Simulation summary

DFT-r2SCAN predicts that Si_Mg-doped MgZnO2 (Pmc21) at 6.25% site fraction, 1.3×10²¹ Si/cm³ (ordered alloy, periodically repeated neutral dopants, lattice constants fixed at the undoped r2SCAN values, no SOC) (remark: not checked against measurements) has an electron Fermi energy (EF − Ec) from the unperturbed host band structure at the same carrier concentration of 1.563 eV and a rigid-band density of states at the Fermi level of the undoped host at the same electron concentration of 3.4e+21 per eV per cm³.
HSE06 on r²SCAN geometries gives hexagonal wurtzite-phase CdSe, space group P6₃mc (No. 186), with Br on 6.25% of the Se sites (1.1×10^21 cm^-3) (periodic doping, neutral charge state, lattice vectors held at pristine r2SCAN+rVV10 values, SOC off) (remark: not checked against measurements) a height of the Fermi level above the conduction band bottom of 1.537 eV.
TASK on r²SCAN geometries predicts that V-doped InGaZnO4 (R3m, 11.1% of Zn sites substituted, 1.4×10²¹ cm⁻³) (non-SOC calculation, crystal with distinct Ga and Zn layers, ordered array of charge-neutral dopants, undoped lattice constants from r2SCAN) (remark: not checked against measurements) has a height of the Fermi level above the conduction band bottom of 1.192 eV.
DFT-r2SCAN predicts that Al-substituted CdTe (F-43m, 6.25% Al occupancy on the Cd site, 9.0×10²⁰ cm⁻³) (periodic doping, neutral charge state, lattice vectors held at pristine r2SCAN+rVV10 values, SOC off) (remark: not checked against measurements; the sampled k-points may miss some valleys) has a height of the Fermi level above the conduction band bottom of 1.104 eV.
DFT-r2SCAN gives heavily iodine-doped ZnSe (F-43m, 1.4×10²¹ dopant atoms/cm³ on 6.25% of the selenium sites) (non-SOC calculation, ordered array of neutral impurities, host at its undoped r2SCAN lattice constants) (remark: not checked against measurements; the sampled k-points may miss some valleys) a height of the Fermi level above the conduction band bottom of 1.312 eV.
HSE06 on r²SCAN geometries gives InAlP2 (P-4m2) with 3.12% of the P sites occupied by Te (6.8×10²⁰ cm⁻³) (ordered alloy, periodically repeated neutral dopants, lattice constants fixed at the undoped r2SCAN values, no SOC) (remark: not checked against measurements; the sampled k-points may miss some valleys) a height of the Fermi level above the conduction band bottom of 0.305 eV.
TASK on r²SCAN geometries predicts that Al-substituted ZnSe (F-43m, 1.56% Al occupancy on the Zn site, 3.4×10²⁰ cm⁻³) (non-SOC calculation, ordered array of neutral impurities, host at its undoped r2SCAN lattice constants) (remark: not checked against measurements) has an EF − EC (undoped host with the same number of electrons in jellium) of 0.770 eV.
HSE06 on r²SCAN geometries predicts that Sc-doped InGaZnO4 (R3m, 11.1% of Zn sites substituted, 1.4×10²¹ cm⁻³) (non-SOC calculation, crystal with distinct Ga and Zn layers, ordered array of charge-neutral dopants, undoped lattice constants from r2SCAN) (remark: not checked against measurements) has an EF − EC (undoped host with the same number of electrons in jellium) of 1.374 eV.
DFT-r2SCAN gives cubic ZnS (F-43m) doped with Cl on 6.25% of the S sites (1.6×10²¹ cm⁻³) (non-SOC calculation, ordered array of neutral impurities, host at its undoped r2SCAN lattice constants) (remark: not checked against measurements; the sampled k-points may miss some valleys) an EF − EC (undoped host with the same number of electrons in jellium) of 1.183 eV.
LAK on r²SCAN geometries gives wurtzite CdS (P63mc) with In on 1.39% of the Cd sites (2.8×10²⁰ cm⁻³) (periodic array of neutral dopants, at the undoped r2SCAN+rVV10 lattice, no spin-orbit coupling) (remark: not checked against measurements) a height of the Fermi level above the conduction band bottom of 0.609 eV.
HSE06 on r²SCAN geometries predicts that InSb (F-43m) with S on 3.12% of the Sb sites (4.5×10²⁰ cm⁻³) (periodic array of neutral dopants, at the undoped r2SCAN+rVV10 lattice, no spin-orbit coupling) (remark: not checked against measurements) has an electron Fermi energy (EF − Ec) from the unperturbed host band structure at the same carrier concentration of 0.979 eV and a rigid-band density of states at the Fermi level of the undoped host at the same electron concentration of 2.5e+21 per eV per cm³.
DFT-r2SCAN gives Ti-doped In2O3 (Ia-3, 4.8×10²⁰ cm⁻³, 1.56% of In sites substituted) (charge-neutral periodic doping, site bonded to 6 oxygen atoms, cell fixed to the undoped r2SCAN lattice, dopant site symmetry 2, no spin-orbit interaction) (remark: not checked against measurements; another form is close in energy, and other methods may prefer it) a height of the Fermi level above the conduction band bottom of 0.821 eV.
TASK on r²SCAN geometries predicts that P-4m2 Si3Ge with 3.8×10²⁰ Te atoms/cm³ occupying 1.04% of the Si positions (chemically ordered alloy, supercell of neutral dopants, mm2 dopant site with 2 Si and 2 Ge nearest neighbors, lattice constants from undoped r2SCAN, SOC not included) (remark: not checked against measurements; another form is close in energy, and other methods may prefer it) has an electron Fermi energy (EF − Ec) from the unperturbed host band structure at the same carrier concentration of 0.456 eV and a rigid-band density of states at the Fermi level of the undoped host at the same electron concentration of 4e+21 per eV per cm³.
DFT-r2SCAN predicts that Te-substituted GaSb (F-43m, 1.56% Te occupancy on the Sb site, 2.7×10²⁰ cm⁻³) (periodic doping, neutral charge state, lattice vectors held at pristine r2SCAN+rVV10 values, SOC off) (remark: not checked against measurements; the sampled k-points may miss some valleys) has a height of the Fermi level above the conduction band bottom of 0.445 eV.
LAK on r²SCAN geometries gives 3C-SiC (space group F-43m) doped with 1.5×10²¹ cm⁻³ S occupying 3.12% of the C sites (non-SOC calculation, ordered array of neutral impurities, host at its undoped r2SCAN lattice constants) (remark: not checked against measurements) an EF − EC (undoped host with the same number of electrons in jellium) of 0.952 eV.
LAK on r²SCAN geometries predicts that InAlP2 (P-4m2) with Si on 3.12% of the Al sites (3.4×10²⁰ cm⁻³) (ordered alloy, periodic array of neutral dopants, at the undoped r2SCAN lattice, no spin-orbit coupling) (remark: not checked against measurements) has an electron Fermi energy (EF − Ec) from the unperturbed host band structure at the same carrier concentration of 0.172 eV and a rigid-band density of states at the Fermi level of the undoped host at the same electron concentration of 3.7e+21 per eV per cm³.
HSE06 on r²SCAN geometries predicts that Si-substituted InSb (F-43m, 3.12% Si occupancy on the In site, 4.5×10²⁰ cm⁻³) (periodic doping, neutral charge state, lattice vectors held at pristine r2SCAN+rVV10 values, SOC off) (remark: not checked against measurements; the Fermi level is uncertain; the sampled k-points may miss some valleys) has a height of the Fermi level above the conduction band bottom of 1.049 eV.
TASK on r²SCAN geometries gives anatase TiO2 (I41/amd) containing 4.6×10²⁰ cm⁻³ substitutional Sb on Ti sites (1.56% site fraction) (non-SOC calculation, ordered array of neutral impurities, host at its undoped r2SCAN lattice constants) (remark: not checked against measurements) a height of the Fermi level above the conduction band bottom of 0.196 eV.
TASK on r²SCAN geometries gives arsenic-doped diamond (Fd-3m, 3.12% of C sites substituted, 5.5×10²¹ cm⁻³) (non-SOC calculation, ordered array of neutral impurities, host at its undoped r2SCAN lattice constants) (remark: not checked against measurements) an EF − EC (undoped host with the same number of electrons in jellium) of 0.674 eV.
TASK on r²SCAN geometries gives cubic SrTiO3 (Pm-3m) doped with Sb on 6.25% of the Ti sites (1.0×10²¹ cm⁻³) (non-SOC calculation, ordered array of neutral impurities, host at its undoped r2SCAN lattice constants) (remark: not checked against measurements; forms that distort the whole host were lower) an electron Fermi energy (EF − Ec) from the unperturbed host band structure at the same carrier concentration of 0.137 eV and a rigid-band density of states at the Fermi level of the undoped host at the same electron concentration of 1.5e+22 per eV per cm³.
DFT-r2SCAN gives Al_Zn-doped MgZnO2 (Pmc21) at 6.25% site fraction, 1.3×10²¹ Al/cm³ (ordered alloy, periodically repeated neutral dopants, lattice constants fixed at the undoped r2SCAN values, no SOC) (remark: not checked against measurements) an EF − EC (undoped host with the same number of electrons in jellium) of 1.101 eV.
TASK on r²SCAN geometries gives Hf-doped InGaZnO4 (R3m, 4% of In sites, 4.9×10²⁰ cm⁻³) (Ga, Zn in separate layers, ordered array of neutral dopants, undoped-host r2SCAN cell, site point group 3m, SOC off) (remark: not checked against measurements; another form is close in energy, and other methods may prefer it) an electron Fermi energy (EF − Ec) from the unperturbed host band structure at the same carrier concentration of 0.714 eV and a rigid-band density of states at the Fermi level of the undoped host at the same electron concentration of 1.2e+21 per eV per cm³.
TASK on r²SCAN geometries gives Zr-doped InGaZnO4 (R3m, 4% of In sites, 4.9×10²⁰ cm⁻³) (non-SOC calculation, crystal with distinct Ga and Zn layers, ordered array of charge-neutral dopants, undoped lattice constants from r2SCAN) (remark: not checked against measurements) a height of the Fermi level above the conduction band bottom of 0.706 eV.
DFT-r2SCAN gives Zn2SnO4 (P4122) with Al at 1.5×10²¹ cm⁻³ on 6.25% of Zn sites (charge-neutral periodic doping, site bonded to 6 oxygen atoms, cell fixed to the undoped r2SCAN lattice, dopant site symmetry 2, no spin-orbit interaction) (remark: not checked against measurements) an electron Fermi energy (EF − Ec) from the unperturbed host band structure at the same carrier concentration of 1.380 eV and a rigid-band density of states at the Fermi level of the undoped host at the same electron concentration of 2.2e+21 per eV per cm³.